Computed values

compound & case & method & remark & result \\
\hline
Ge(001) with an overlayer of GeO2 & Ge atom (bonded to 4 Ge at 2.43 to 2.46 Å; 2.8 Å from the defect's centre; 8.0 Å into the Ge from the interface) at interstitial H (charge -1; 7.8 Å into the Ge from the interface) in a stack & HSE06 ΔSCF & atoms' shifts narrowly missed their lab check; one small model of the interface & change in the same atom's Ge 2p binding energy on introducing the defect -0.39 eV \\
argutite (germanium oxide) & (Ga_{Ge}–Va_{O}) defect complex, charge -1, atom: Ge with 5 O at 1.91 to 1.95 Å, 1.8 Å from the defect & PBEsol ΔSCF on r²SCAN geometries & such values missed their lab check & Ge 2p BE shift vs. pristine crystal -0.99 eV \\
coherent Si0.5Ge0.5/Si(001) heterostructure with Si0.5Ge0.5 strained to the substrate & Ge atom (bonded to 2 Si at 2.41 Å and 1 Ge at 2.58 Å; 2.1 Å from the defect's centre; 0.6 Å into the Si0.5Ge0.5 from the interface) at a Ge vacancy (charge 0; 2.1 Å into the Si0.5Ge0.5 from the interface) in a stack & r²SCAN ΔSCF on HSE06 geometries & atoms' shifts narrowly missed their lab check; one small model of the interface & change in the same atom's Ge 2p binding energy on introducing the defect -0.25 eV \\